First-principles data

We ran r2SCAN+D4 on a sheet of BiSbTe3 (two layers, turned 180°, Te over a deeper Te) (remark: doubtful) and found that its electron affinity (EA) is 4.1 eV.
Experiment gives WSe2 (P63/mmc) a band gap of 1.2 eV (indirect). When 2H-WSe2 is calculated with GW (G₀W₀@PBE), the calculated band gap is 1.2 eV.
When a sheet of InS (180°-twisted bilayer with S in the hollow position) is calculated with HSE03, the ionization potential (IP) is 6.4 eV.
We ran TASK on HfZrPd2Sn2 [P-4m2] (superlattice with a 1 + 1 repeat) and found that its calculated band gap is 0.6 eV.